| Formula | Symmetry | System | Method | Remark | Result |
|---|---|---|---|---|---|
| PbSbO2I | - | (110) slab, thickness t ≈ 11 Å (ordered-cell indices) | HISS | - | ionization energy 6.8 eV |
| SrLaIr4Ge4 | P4/mmm | neutral Ir-on-Ge antisite (site 1 of 2), 30-atom cell | vdW-DF2 | - | density of states within about 0.4 eV of the Fermi energy 0.397 states/eV per atom |
| Pt3SeS5 | Cm | 2D form, number of layers: 2 | LDA | doubtful | ionization energy 5.6 eV |
| MgGa5(110) | C2/m | t_film = 14.7 Å | LDA | - | density of states within about 0.2 eV of the Fermi energy 0.378 states/eV per atom |
| BaAs2O6 | C2/c | substitutional Ge impurity at the As site (6-fold site), substituted fraction x = 1/8 | r2SCAN+D3(BJ) | - | ΔE_sub 0.7 eV |
| CaAgCu4 | F-43m | substitutional Hf impurity at the Ca site, substituted fraction x = 1/4 | N12 | - | ΔE_sub 0.0 eV |
| In8Te3Se3S2 | Pm | neutral S on the In site (site 8 of 8), 32-atom host supercell | r²SCAN | - | total spin magnetic moment of the cell 1 μB; largest single-site spin moment (m_max) 0.429 μB |
| Sc3SiN | P4/mbm | - | GGA-PBEsol | - | mean atomic volume 16 Å^3/atom |
| Ba2RhNi2(11-20) | R-3m | t_film = 4.2 Å | SevenNet-0 (machine-learned potential) | - | surface energy per unit area 0.7 J m-2 |
| Cs2AgCoI5Cl | Cm | - | GGA-PBEsol | - | alloy formation enthalpy from the P-3m1 parent compounds Cs2AgCoCl6 and Cs2AgCoI6 4.622 meV atom⁻¹ |
| Cu2GeS2Se | Imm2 | substitutional Sn impurity at the Ge site, substituted fraction x = 1/5 | HSE06 | - | density of states within about 0.4 eV of the Fermi energy 0.008 states/eV per atom |
| Sc4Pd2AuGa | R-3m | - | HSE06 | doubtful: it includes the strain energy of another functional's geometry | ΔEf -0.9 eV/atom |
| Ti3TaSn2 | P-3m1 | neutral Sn on the Ta site, 54-atom host supercell | HSE06 | - | density of states within about 0.4 eV of the Fermi energy 0.577 states/eV per atom |
| Bi4P4Te3S | Pm | - | r²SCAN | doubtful: it includes the strain energy of another functional's geometry | ΔEf 0.1 eV/atom |
| IrCo(001) | I4_1/amd | t_film = 7.4 Å | HSE06 | doubtful | work function 5.0 eV |
| Cu2HfSSe2 | P-1 | neutral S-on-Se antisite (6-fold site), 24-atom cell, from the pure elements | r²SCAN | - | energy of formation -0.2 eV |